m-HfO2(010) between Mo(110) electrodes, O atom (bonded to 3 Hf at 2.06 to 2.08 Å; 2.5 Å from the defect's centre; 3.5 Å into the monoclinic HfO2(010) from the electrode's outer plane) at an O vacancy (4.0 Å into the monoclinic HfO2(010) from the electrode's outer plane) in a stack / r2SCAN ΔSCF (remark: atoms' shifts narrowly missed their lab check; one small model of the interface; the shift's zero is unsure by a few tenths of an eV) / O 1s core-level shift relative to the mean binding energy 3 to 5.5 Å from the metal in defect-free monoclinic HfO2(010) -0.20 eV
amorphous Ga-Zn oxide (Ga:Zn = 1:5), O atom (neighbours Zn at 1.94 Å (which has 3 O), Zn at 1.96 Å (4 O), Zn at 2.01 Å (4 O), Zn at 2.03 Å (4 O); 2.75 Å from the defect) at an O vacancy holding one H (charge -1; as H on metal; the missing O was bonded to 5 Zn; nearest metals Zn at 2.0 Å, Zn at 2.0 Å, Zn at 2.2 Å, Zn at 2.4 Å and Zn at 2.5 Å) / LAK ΔSCF on r2SCAN geometries (remark: not checked against measurements; a learned potential made the glass; it may ionize in a larger cell; metals trap two of the electrons, and in HSE06 such forms are almost never as stable as charge +1; without the cell's charged background, about 0.2 eV higher per unit of positive charge) / O 1s binding energy relative to the average for oxygen in the defect-free film -0.10 eV
single-layer WS2 with an amorphous HfO2 overlayer, O atom (bonded to 2 Hf at 1.94 to 1.99 Å with an angle of 107°; 2.5 Å from the defect's centre; 1.1 Å into the amorphous HfO2 from the interface) at an O vacancy (charge 0; 3.2 Å into the amorphous HfO2 from the interface) in a stack / PBEsol ΔSCF on HSE06+D3(BJ) geometries (remark: atoms' shifts narrowly missed their lab check; one small model of the interface) / EB(O 1s, with defect) − EB(O 1s, same atom without defect) 0.02 eV / O 1s initial-state shift referenced to the same atom without the defect 0.15 eV / final-state component of the O 1s CLS vs. the same atom in the defect-free cell -0.13 eV
HfO2/SiO2 on Si0.75Ge0.25(001) strained to Si, O atom (bonded to 2 Si at 1.61 to 1.64 Å with an angle of 145°; 3.5 Å from the defect's centre; 1.0 Å into the amorphous SiO2 from the Si0.75Ge0.25/SiO2 interface at the channel's upper face) at an O vacancy with added H and OH (charge 0; 0.2 Å into the amorphous SiO2 from the Si0.75Ge0.25/SiO2 interface at the channel's upper face) in a stack / HSE06 ΔSCF (remark: atoms' shifts narrowly missed their lab check; one small model of the interface; the alloy is an ordered stand-in) / ΔEB(O 1s) relative to the average inside the defect-free amorphous SiO2 on the upper channel surface -0.36 eV
SiO2 on Si0.75Ge0.25(001) strained to Si, O atom (bonded to 2 Si at 1.62 to 1.68 Å with an angle of 124°; 2.6 Å from the defect's centre; 1.5 Å into the amorphous SiO2 from the interface) at an O vacancy (charge 0; 1.8 Å into the amorphous SiO2 from the interface) in a stack / HSE06 ΔSCF (remark: atoms' shifts narrowly missed their lab check; one small model of the interface; the alloy is an ordered stand-in) / EB(O 1s, with defect) − EB(O 1s, same atom without defect) -0.32 eV
ZrO2/SiO2 (IL)/Si(001), O atom (bonded to 3 Zr at 1.94 to 2.27 Å; 2.5 Å from the defect's centre; 3.4 Å into the amorphous ZrO2 from the SiO2/ZrO2 interface nearest the channel's lower face) at interstitial O (charge -2; 3.2 Å into the amorphous ZrO2 from the SiO2/ZrO2 interface nearest the channel's lower face) in a stack / r2SCAN ΔSCF on HSE06 geometries (remark: atoms' shifts narrowly missed their lab check; one small model of the interface; includes a wider rearrangement of the stack; without the defect, a final state kept from drawing electrons into an empty level) / EB(O 1s, with defect) − EB(O 1s, same atom without defect) -0.55 eV
amorphous InGaO_x (In/Ga = 1/1), O atom (of a hydroxyl; neighbours In at 2.22 Å (which has 5 O), In at 2.23 Å (5 O), In at 2.23 Å (6 O); H at 1.019 Å; 1.02 Å from the defect) at interstitial H (charge +1; as a hydroxyl; nearest metals Ga at 2.4 Å, In at 2.6 Å, In at 2.6 Å, In at 2.7 Å and In at 2.9 Å) / HSE06 ΔSCF on r2SCAN geometries (remark: a learned potential made the glass; without the cell's charged background, about 0.2 eV higher per unit of positive charge) / O 1s binding energy relative to the average for oxygen in the defect-free film 1.44 eV
amorphous multicomponent oxide with In, Ga and Zn cations in a mole ratio of 3:1:1, O atom (neighbours Zn at 1.84 Å (which has 4 O), In at 2.01 Å (5 O), In at 2.06 Å (5 O); 2.86 Å from the defect) at an O vacancy holding one H (charge +1; as H on metal; the missing O was bonded to 2 In, 1 Ga and 1 Zn; nearest metals Ga at 1.8 Å, Zn at 2.3 Å, In at 2.6 Å, In at 2.9 Å and In at 3.1 Å) / HSE06 ΔSCF on r2SCAN geometries (remark: not checked against measurements; a learned potential made the glass; without the cell's charged background, about 0.2 eV higher per unit of positive charge) / O 1s binding energy relative to the average for oxygen in the defect-free film -0.12 eV